K2NiF4-type Sr2VO4, under biaxial strain of +2.4% in the (100) plane by AM05 → average DOS within approximately ±0.2 eV of the Fermi level 0.324 states/eV per atom, spin polarisation in the vicinity of the Fermi level 82.88 %, largest atomic spin magnetic moment 0.760 μ_B
Cs2KRuH6 [Fm-3m] by DFT-PBEsol (remark: without LO-TO splitting) → highest phonon wavenumber at q = 0 (without LO–TO splitting) 1786 cm⁻¹
CsKAuAs [P21/m], at 2 GPa by RS-DDH → computed Eg^dir 1.607 eV
AuAl [Pm-3m], with the lattice vectors of PdAl by DFT (r2SCAN) → mean distance to the closest neighbouring atom 2.642 Å, average Au-site bond length (8 nearest neighbors) 2.642 Å